Computed values

| Crystal | Method | Remark | E$_{th}$ (thermochemical, 0 K) [eV] |
|---|---|---|---|
| dissociative electron attachment to gas-phase SnH$_2$F yielding SnH$_2$⁻ + F | PBE0-D3(BJ)//ωB97X-D3(BJ) | not checked against measurements | 2.61 |